[PBE0-D3(BJ)//ωB97X-D3(BJ)] gas-phase ion-pair formation e⁻ + AlCl(OMe) → Al(OMe)⁺ + Cl⁻ + e⁻ (remark: not checked against measurements): thermochemical threshold energy at 0 K = 8.22 eV
[ωB97M-V//ωB97X-D3(BJ)] the gas-phase dissociative electron attachment e⁻ + TeO2F → TeO2⁻ + F (remark: not checked against measurements): thermochemical threshold energy at 0 K = 0.27 eV
[r2SCAN-D4//ωB97X-D3(BJ)] gas-phase dissociative electron attachment e⁻ + MoO(NMe2)2 → MoO(NMe2)⁻ + NMe2 (remark: not checked against measurements): thermochemical threshold energy at 0 K = 2.45 eV
[CCSD(T)//ωB97X-D3(BJ)] dissociative electron attachment to gas-phase Re(OH)4 producing Re(OH)3⁻ and OH (remark: not checked against measurements): thermochemical threshold energy at 0 K = 2.75 eV
[PBE0-D3(BJ)//ωB97X-D3(BJ)] dissociative attachment of a free electron to CaF2 (gas phase, products CaF⁻ and F) (remark: not checked against measurements): thermochemical threshold energy at 0 K = 4.89 eV
[CCSD(T)//ωB97X-D3(BJ)] gas-phase EI fragmentation pathway ZrF(OH) + e⁻ → [ZrF]⁺ + OH + 2e⁻ (remark: not checked against measurements; a ground state's spin is unsure): thermochemical threshold energy at 0 K = 12.29 eV
[PBE0-D3(BJ)//ωB97X-D3(BJ)] the gas-phase dissociative electron attachment e⁻ + SiCpF2 → SiF2 + Cp⁻ (remark: not checked against measurements): thermochemical threshold energy at 0 K = -0.56 eV
[CCSD(T)//ωB97X-D3(BJ)] F⁻ + Ir(CO)⁺ ion-pair channel of gas-phase IrF(CO) under electron impact (remark: not checked against measurements): thermochemical threshold energy at 0 K = 9.42 eV
[CCSD(T)//ωB97X-D3(BJ)] gas-phase dissociative ionization e⁻ + TiF2(NMe2) → TiF2⁺ + NMe2 + 2 e⁻ (remark: not checked against measurements): thermochemical threshold energy at 0 K = 11.79 eV
[PBE0-D3(BJ)//ωB97X-D3(BJ)] the gas-phase ion-pair formation e⁻ + AlCl(NMe2) → AlCl⁻ + NMe2⁺ + e⁻ (remark: not checked against measurements; a ground state's spin is unsure; the ion is taken intact, though it has a lower isomer): thermochemical threshold energy at 0 K = 10.33 eV
[PBE0-D3(BJ)//ωB97X-D3(BJ)] the gas-phase ion-pair formation e⁻ + Zr(SiH3)Cl3 → ZrCl3⁺ + SiH3⁻ + e⁻ (remark: not checked against measurements): thermochemical threshold energy at 0 K = 8.81 eV
[CCSD(T)//ωB97X-D3(BJ)] dissociative ionization of gaseous Mg(NH2) by electron impact yielding Mg⁺ + NH2 + 2 e⁻ (remark: not checked against measurements): thermochemical threshold energy at 0 K = 9.55 eV